[Boltzmann equation in r²SCAN+rVV10, with Se's mass set to 32.1] Sn(SeO₄)₂ (C2/c), temperature: 300, mass of: Se, mass: 32.1: off-diagonal share of the phonon thermal conductivity at room temperature from r2SCAN Boltzmann transport with one atomic species assigned a different mass = 9.85 %, 4-phonon to total scattering rate ratio τ_4ph⁻¹/τ_tot⁻¹ for heat-carrying modes with one element's mass rescaled (phonon BTE, r2SCAN, 300 K) = 15.9 %, phonon MFP at 50% κ_L accumulation at room temperature from the r2SCAN BTE with the atomic mass of one element modified = 21.0 nm, lattice thermal conductivity along the a axis at room temperature from the Boltzmann transport equation in r2SCAN with the atomic mass of one element changed = 2.30 W/m·K, phonon thermal conductivity along the b axis at room temperature from r²SCAN Boltzmann transport calculations with the mass of one atomic species modified = 1.27 W/m·K, c-axis lattice thermal conductivity at room temperature from the Boltzmann transport equation in r2SCAN with the atomic mass of one element altered = 3.64 W/m·K